crystal & case & method & remark & result \\
\hline
α-cristobalite SiO2(101) with 4.9 single silanols per nm² & band of the O-H stretch of weakly hydrogen-bonded OH bonded to Si (the higher in wavenumber of 2 such; 2 modes per cell) at the reacting site before the step O-SiMe3* + MoO2Cl2 → O-MoO2Cl* + SiMe3Cl (earlier: SiMe3(NMe2) binds at O-H and loses NMe2 as HNMe2), 1.6 nm² cell & rev-vdW-DF2 & - & mean length of the stretching bonds 0.977 Å \\
β-Si3N4(0001) with 6.0 NH2 and 6.0 NH per nm² & band of the antisymmetric N-H stretch of hydrogen-bonded NH2 bonded to Si (one mode per cell) at the reacting site after the step N-H* + N-Hf(NH2)3* → (N)2Hf(NH2)2* + NH3 (earlier: HfCl4 binds at N-H and loses Cl as HCl, then NH3 replaces the grafted group's Cl with NH2, releasing HCl (three times)), 1.5 nm² cell & rev-vdW-DF2 & the product may have lower forms & mean length of the stretching bonds 1.026 Å \\
amorphous InGaZnO4 with 6.9 OH/nm² & band of the Ga-O stretch of OH bonded to Ga and W (mixed with the antisymmetric W-F stretch of F bonded to W; Ga-F stretch of F bonded to Ga and W; one mode per cell) at the reacting site after the step O-H* + WF6 → O-WF5* + HF, 1.2 nm² surface cell & r2SCAN+rVV10 & one small patch, and a learned potential made the glass; the product may have lower forms & mean length of the stretching bonds 1.967 Å; Cartesian force constant between the bond's two atoms (along the bond) 6.4 eV/Å²; share of the named motion in the band 33 % \\